Simulation summary

## RbZn2(BO3)Br2 [R32]
r²SCAN results
formation enthalpy: -1.92 eV/atom

## CsCl-type ZrPt
r²SCAN results
formation enthalpy: -0.97 eV/atom
measured: ZrPt (Cmcm): formation enthalpy -190 kJ/mol, or -0.99 eV/atom

## SrCaPb2Te4 [P4/mmm]
r²SCAN results
formation enthalpy: -1.23 eV/atom

## orthorhombic CsWO₃F [Cmc2₁]
r²SCAN results
formation enthalpy: -2.60 eV/atom

## triclinic TaNb₄Te₄ (tantalum niobium telluride) [P1̄]
r²SCAN results
formation enthalpy: -0.41 eV/atom

## tetragonal LaHgTe (lanthanum mercury telluride) [P4/nmm]
r²SCAN results
formation enthalpy: -1.20 eV/atom

## orthorhombic BaPtP₂ (barium platinum phosphide) [Cmcm]
r²SCAN+rVV10 results
formation enthalpy: -1.04 eV/atom

## trigonal Li₂GeF₆ [P3̄1m]
r²SCAN+D4 results
formation enthalpy: -2.98 eV/atom

## hexagonal YPd₂Zn₃ intermetallic [P6/mmm]
r²SCAN results
formation enthalpy: -0.67 eV/atom

## cubic Th₄GeAs₃ [Pm3̄m]
PBEsol results
formation enthalpy: -1.24 eV/atom

## tetragonal Rb₂CuRhBr₆ (rubidium copper rhodium bromide) [I4]
r²SCAN+rVV10 results
formation enthalpy: -1.09 eV/atom

## Ba2PdTiO6 [Fm-3m]
r²SCAN results
formation enthalpy: -2.50 eV/atom

## orthorhombic YSnGe (yttrium tin germanide) [Cmcm]
r²SCAN results
formation enthalpy: -0.68 eV/atom

## YAl2C2 [P63/mmc]
r²SCAN results
formation enthalpy: -0.43 eV/atom

## monoclinic TeCl₂ [C2]
r²SCAN+rVV10 results
formation enthalpy: -0.48 eV/atom

## trigonal Ag₂IrBr₆ (silver iridium bromide) [P3̄1m]
vdW-DF3-opt2 results
formation enthalpy: -0.28 eV/atom

## AuSiAs [Pca21]
r²SCAN results
formation enthalpy: -0.02 eV/atom

## tetragonal LaC2 [I4/mmm]
r²SCAN results
formation enthalpy: -0.32 eV/atom
measured: formation enthalpy -17 kcal/mol (298 K)

## hexagonal AgI (silver iodide) [P6₃/mmc]
r²SCAN+rVV10 results
formation enthalpy: -0.24 eV/atom
measured: AgI (hexagonal, P63mc): formation enthalpy -62 kJ/mol (298 K)

## tetragonal CeOsSi (cerium osmium silicide) [I4₁md]
PBE results
formation enthalpy: -0.51 eV/atom

## Ag3Ir(CN)6 [P1], no spin
r²SCAN results
formation enthalpy: 0.35 eV/atom

## monoclinic Bi₂BrCl₅ [C2/m]
r²SCAN+D4 results
formation enthalpy: -1.10 eV/atom

## hexagonal PbNbSe₂ (lead niobium selenide) [P6̄m2]
r²SCAN results
formation enthalpy: -0.84 eV/atom

## cubic Li₃In intermetallic [Fm3̄m]
r²SCAN results
formation enthalpy: -0.29 eV/atom